## calcium nitride Ca₃N₂ (C2/m)
r²SCAN results
electron density-of-states effective mass: 0.32 mₑ
electron effective mass in the lightest direction: 0.28 mₑ
electron effective mass in the heaviest direction: 0.37 mₑ
splitting between the lowest and next conduction bands at the conduction band minimum: 0.84 eV
density of states effective mass of holes mdh: 2.31 mₑ
smallest principal effective mass of holes: 1.01 mₑ

## lead tin iodide PbSnI₄ (Pmc2₁)
r²SCAN results
mh* along the heaviest direction: 1.77 mₑ
VB1–VB2 splitting at the VBM: 0.73 eV
minimum energy separation to the next conduction band for states near the CBM: 0.03 eV
closest approach in energy of the top valence band to the next lower band around the VBM: 0.12 eV
energy of the lowest opposite-spin conduction state above the conduction band minimum: 0.00 eV
energy separation between the VBM and the opposite-spin valence band edge: 0.00 eV

## MgNi₃In₂ intermetallic (P6/mmm)
r²SCAN results
ΔEf: -0.16 eV per atom

## Cl₆Cs₂Si (Fm3̄m)
time-dependent LDA results
TDDFT principal electron energy-loss peak position: 22.3 eV